Simulation summary

We ran transition-state theory on rev-vdW-DF2//r2SCAN+rVV10 on the reaction C2H3O2* + H2 → AcOH + H* at a full inhibitor layer of acetic acid (bound by AcOH + OH* → C2H3O2* + H2O; 5.7 per nm²) on native cobalt oxide, modelled as wurtzite CoO(0001) with 5.7 bridging OH/nm² (1.40 nm² supercell, gas pressure 10 Pa) (remark: r2SCAN+rVV10 missed its lab check on layers' densities and losses; a higher saddle may lie on the way; the saddle may be that of another motion; the top comes before the co-reactant splits; this method nearly closes the oxide's gap) and found that its kB T² d ln k/dT for the reaction from the adsorbed state at 250 °C is 0.90 eV, its log10 of the surface reaction rate constant relative to the adsorbed state, k in s⁻¹, T = 250 °C is 3.2, its lg(k_rev/s⁻¹), T = 250 °C is 10.2 and its log10 of the reactive uptake coefficient at 250 °C is -12.0.
When a surface Ru atom (bonded to H and 9 Ru; 1.2 Å below the adsorbate-free surface's top heavy atom) beside reacted HBr (split into Br (on Ru) and H (on Ru)) on Ru(0001)-(2×2) with 0.25 ML of O in hcp sites (coverage 0.99 × 10¹⁴ cm⁻²) is calculated with r2SCAN on r2SCAN+rVV10 geometries (remark: other products may be lower), the Bader atomic charge q(Ru) in the electronic ground state is 0.06 e and the QTAIM charge of Ru in the presence of the core hole, including the hole's charge is -0.24 e.
We ran HSE on WAlB MAB phase (r2SCAN-relaxed structure, c < a < b) and found that its ⟨vF⟩ is 6.36 ×10⁵ m/s.
When a Zr atom (in C6H20HfN3O3Zr; bonded to 2 O and 3 N) of the adsorbed product of the step Hf-O-H* + Zr(NMe2)4 → Hf-O-Zr(NMe2)3* + HNMe2 (earlier: HfCl4 binds at O-H and loses Cl as HCl, then H2O replaces the grafted group's Cl with OH, releasing HCl (three times)) on α-cristobalite SiO2(101) with 4.9 single silanols per nm² (coverage 0.61 per nm²) is calculated with HSE06 ΔSCF on r2SCAN+rVV10 geometries (remark: its lab check passed, but had no case like this; its calibration, in a metal, may not carry over; the product may have lower forms; less sure for a transition metal in a compound), the Zr 3d5/2 XPS binding energy referred to the vacuum level of the surface before adsorption and calibrated to a single measured peak is 185.92 eV.
When an ordered monolayer of the thiol C18H38S (R-SH → RS* + H*, R = octadecyl, H* on a surface anion) on bare rutile TiO2(110) (packing density 2.61 molecules/nm², 1 per supercell) is calculated with rev-vdW-DF2 (remark: sensitive to the slab's thickness), the number of gauche defects in the tails is 0 per cell, the average number of molecule–surface bonds is 1 per molecule and the S(molecule)–Ti(surface) bond length is 2.41 Å.
When an O vacancy in amorphous In-Ga-Zn oxide (In:Ga:Zn = 1:1:2) (162-atom sample no. 5, Fermi level at the conduction band minimum, against ½O2) is calculated with HSE (remark: a learned potential made the glass; not checked against measurements), the E_form (q = +2, most stable site) is 2.83 eV and the E_form (q = 0, most stable site) is 2.48 eV.
When gaseous AlBr2 (name: aluminium dibromide) is calculated with ωB97M-V without VV10//ωB97X-D3(BJ) (remark: not checked against measurements), the average static electronic dipole polarizability is 11.4 Å³.
When gaseous Co(HCOO)(CO)2 is calculated with r2SCAN-D4//ωB97X-D3(BJ) (remark: the singlet is spin-contaminated, so the true gap may be twice this), the S–T gap (E_singlet − E_triplet) is 6.0 kJ/mol.